First-principles data

| compound | space group | case | theory | remark | result |
|---|---|---|---|---|---|
| LiNbO3-type O3SnZn | R3c | - | r²SCAN | - | LTC in the direction of easiest heat flow at room temperature from the phonon Boltzmann equation at the r2SCAN level 8.73 W/m·K |
| Mg4SSe3 | R3m | - | r²SCAN | - | LTC in the direction of easiest heat flow at room temperature from the phonon Boltzmann equation at the r2SCAN level 18.98 W/m·K |
| barium lanthanum gallium oxide (BaLaGaO4) | P212121 | - | r²SCAN | - | LTC in the direction of easiest heat flow at room temperature from the phonon Boltzmann equation at the r2SCAN level 2.09 W/m·K |
| FMoO4Sm | P21/c | - | r²SCAN | - | LTC in the direction of easiest heat flow at room temperature from the phonon Boltzmann equation at the r2SCAN level 2.47 W/m·K |
| Cu2In2SiS6 | Cc | - | r²SCAN | - | LTC in the direction of easiest heat flow at room temperature from the phonon Boltzmann equation at the r2SCAN level 1.25 W/m·K |
| barium zinc sulfide (Ba2ZnS3) | Pnma | - | r2SCAN+rVV10 | - | LTC in the direction of easiest heat flow at room temperature from the phonon Boltzmann equation at the r2SCAN level 2.57 W/m·K |
| scandium molybdenum nitride (Sc3MoN4) | P-1 | temperature: 300 | r²SCAN | without scattering by electrons | LTC in the direction of easiest heat flow at room temperature from the phonon Boltzmann equation at the r2SCAN level 20.79 W/m·K; κL (avg., isotopically pure, 300 K, r2SCAN-BTE) 17.72 W/m·K; BTE-calculated LTC along the a axis at room temperature using r2SCAN 18.21 W/m·K; component of the lattice thermal conductivity tensor along b at room temperature (DFT-r2SCAN, BTE) 20.73 W/m·K; c-axis lattice thermal conductivity at room temperature from the Boltzmann transport equation with r2SCAN 13.89 W/m·K |
| zirconium tin oxide (Zr3SnO8) | P2 | temperature: 300 | r²SCAN | - | LTC in the direction of easiest heat flow at room temperature from the phonon Boltzmann equation at the r2SCAN level 9.43 W/m·K; κL (avg., isotopically pure, 300 K, r2SCAN-BTE) 7.89 W/m·K; 4-phonon to total scattering rate ratio for heat-carrying modes (phonon BTE, r2SCAN, 300 K) 3.0 %; Λ at κ_cum/κL = 0.5 (r2SCAN phonon BTE, 300 K) 27.5 nm; BTE-calculated LTC along the a axis at room temperature using r2SCAN 9.33 W/m·K; component of the lattice thermal conductivity tensor along b at room temperature (DFT-r2SCAN, BTE) 5.88 W/m·K |